elemental silicon, Ga–Zn complex (Ga_Si–Zn_Si), charge 0, spin 1/2, about Cs symmetry, nucleus: Si with 3 Si at 2.34 to 2.37 Å and 1 Ga at 2.38 Å, 4.53 Å from the atom with the most spin, mean of 2 alike by r²SCAN on HSE06 geometries (remark: probably depends on the cell's size; the isotropic part lacks core polarization) -> isotropic ²⁹Si hyperfine coupling a -4.59 MHz, axial ²⁹Si hyperfine coupling b (A∥ = a + 2b) -2.82 MHz
4H-carborundum in P63mc, H–O complex (H_i–O_i), 4H polytype, charge 0, spin 1/2, about C1 symmetry, nucleus: Si with 3 C at 1.83 to 1.89 Å and 1 O at 1.87 Å, with the most spin by DD-PBE0 on HSE06 geometries (remark: this charge is never the stable one; the isotropic part lacks core polarization) -> isotropic ²⁹Si hyperfine coupling a -35.6 MHz, axial ²⁹Si hyperfine coupling b (A∥ = a + 2b) -24.2 MHz